Pd2NiFe2Mn2 (I4mm) by DFT (PBEsol) (remark: doubtful: the cell and its end members may not have kept one structure) → energy relative to the composition-weighted average of Mn2Fe2Pd3 and Mn2Fe2Ni3 in their Imm2 forms 31.80 meV/atom
ZnTi3N (R-3m) by r2SCAN+D3(BJ) → theoretical bandgap 0.00 eV
Al3CuTi2 (P6_3/mmc) by MS1 → net magnetic moment μ 0.27 Bohr magnetons per atom
Pd7In (I4/mmm), (100) surface, 5.9 Å film by DFT (PBEsol) → work function φ 5.02 eV
In3Rh2Ir, slab model of the (010) surface, roughly 13 Å in thickness, a {110} face of the cubic parent, outermost indium substituted with zinc by DFT (PBEsol) → work function φ 4.82 eV
Co2PtNi3Al6, (100) film, about 12 Å thick ({102} on the underlying tetragonal axes) by DFT (r2SCAN) → DOS within ~0.2 eV of E_F 0.382 states/eV per atom, spin polarization around the Fermi energy -10.41 %, max. atomic spin moment m_s 1.293 Bohr magnetons
YSi2 (P6/mmm), zinc substituting for silicon, 1 out of 16 by rVV10 → DOS within ~0.4 eV of E_F 0.490 states/eV per atom
hexagonal Laves phase V2Ta(10-10) surface, 8.7 Å slab by BEEF-vdW → DOS within ~0.2 eV of E_F 1.205 states/eV per atom
Zr4N3 (I4/mmm) by PET-OMat-S (machine-learned potential) → C44 99.25 GPa, ν_H 0.263, v_L (polycrystal) 7.006 km/s, polycrystalline shear wave velocity 3.974 km/s, Debye temperature Θ_D from the average sound velocity 547.4 K
Mo3TiTe8 (Cm), neutral vacancy on the tellurium sublattice (site 2 of 4), calculated in a cell of 24 atoms by r2SCAN+rVV10 → mean radial shift ⟨Δr⟩ of the defect's first neighbours (negative if inward) -0.045 Å, largest displacement magnitude among host-lattice atoms 0.068 Å
Na4H4ClF7 (Cm) by PET-MAD-S 1.6+D3(BJ) (machine-learned potential) → polycrystalline shear wave velocity 2.305 km/s, Debye temperature Θ_D from the average sound velocity 338.3 K
Al3Co2Si (Fd-3m), neutral interstitial carbon, pure-element reservoirs, 24-atom supercell by DFT-LDA (remark: doubtful: it includes the strain energy of another functional's geometry) → E_f 2.55 eV
Sc8Te(10-10) surface (P-62m), 14.5 Å slab by vdW-DF2 → DOS within ~0.2 eV of E_F 1.560 states/eV per atom
Pt2CuZn (I4/mmm), neutral Pt-on-Cu antisite, 32-atom cell by r2SCAN+SOC → DOS within ~0.4 eV of E_F 0.467 states/eV per atom
SiTe2, antimony substituting for silicon in a sheet, 1 out of 8 by DFT (PBEsol) → work function φ 4.73 eV
LaCaPTe(11-20) surface (R3m), 10.8 Å slab by DFT-LDA (remark: doubtful: it includes the strain energy of another functional's geometry) → E_surf 1.05 J m⁻²